Calculated properties

initially adsorbate-free CoSi2(111) with an outermost Si-Co-Si trilayer, bearing 8.2 adsorbed O atoms per nm², removal of one surface atom as CoO(g), 1.10 nm^2 surface supercell by rev-vdW-DF2//r²SCAN+rVV10 (remark: not checked against measurements; a rebuilt layer, which a real surface needn't reach; an upper bound) => removal energy (at the easiest site found, with any ligands taken from the surface) 7.87 eV
InP(110) surface carrying 8.2 adsorbed bromine atoms per nm², with no adsorbates beforehand, removal of one surface atom as InBr(g), 1.47 nm^2 surface supercell by RPBE//r²SCAN+rVV10 (remark: not checked against measurements; a rebuilt layer, which a real surface needn't reach; an upper bound) => removal energy (at the easiest site found, with any ligands taken from the surface) 1.51 eV
SrO-terminated, hydroxylated and reconstructed tetragonal SrTiO3(001) surface with two-Sr-bridging OH and lattice OH, after exchanging 6.6 OH per nm² for Br, removal of one surface atom as SrBr2(g), 1.21 nm^2 surface supercell by HSE06//r²SCAN+rVV10 (remark: not checked against measurements; a rebuilt layer, which a real surface needn't reach; an upper bound) => removal energy (at the easiest site found, with any ligands taken from the surface) 2.46 eV
Si(111), with one OH on each top Si atom, after replacing 2.6 OH per nm² by F, removal of one surface atom as SiF(g), 1.15 nm² cell by RPBE//r²SCAN+rVV10 (remark: not checked against measurements; an upper bound) => removal energy (at the easiest site found, with any ligands taken from the surface) 5.04 eV